Calculations on the (010) surface of ZnWO4 [P21/c] (4.7 Å film) with r²SCAN yield a surface energy of 0.49 J/m2.

With r2SCAN+SOC, we obtain for a (10-11) slab of Ba-Mg-Ag-Ga compound BaMg2Ag2Ga2 [R-3m, No. 166] (3.9 Å thick film) (remark: doubtful: it includes the strain energy of another functional's geometry) a surface energy of 0.87 J/m2.

In experiments on In (I4/mmm), the mean surface energy is 0.674 J/m² (high temperature, near melting point). Calculations on a (001) slab of In [P4_132, No. 213] (8.1 Å thick film) with r2SCAN+rVV10 yield a surface energy of 0.48 J/m2.

With GGA-PBEsol, we obtain for the (110) surface of Pb4SnSeTe4 [I4mm] (6.4 Å film) a surface energy of 0.16 J/m2.

Calculations on the (101) surface of TaNbC2 [I41/amd] (4.0 Å film) with optB88-vdW (remark: doubtful: it includes the strain energy of another functional's geometry) yield a surface energy of 2.55 J/m2.

Calculations on a (11-20) slab of barium copper selenide BaCu2Se2 [P-3m1, No. 164] (10.4 Å thick film) with PET-MAD-S 1.6 (machine-learned potential) yield a surface energy of 0.36 J/m2.

With PET-OMat-S (machine-learned potential), we obtain for a (100) slab of copper iron antimonide CuFeSb [P4/nmm, No. 129] (9.6 Å thick film) a surface energy of 1.01 J/m2.

With DFT-LDA, we obtain for a (10-10) slab of scandium cobalt silicide Sc2Co3Si [P6_3/mmc, No. 194] (12.9 Å thick film) (remark: doubtful: it includes the strain energy of another functional's geometry) a surface energy of 2.53 J/m2.

Calculations on a (101) slab of α-AlCuBr4 (5.0 Å thick film) with HSE yield a surface energy of 0.05 J/m2.

With r²SCAN, we obtain for a (110) slab of ordered Ta0.375Nb0.625 [P4/mmm, No. 123] (9.3 Å thick film) a surface energy of 2.33 J/m2.

With r²SCAN, we obtain for a (001) slab of calcium nickel silicide CaNi4Si6 [I-42m, No. 121] (4.2 Å thick film) a surface energy of 1.56 J/m2.

Calculations on the (010) surface of Rh2Pd13 [P-1] (11.6 Å film) with HSE (remark: doubtful: it includes the strain energy of another functional's geometry) yield a surface energy of 1.68 J/m2.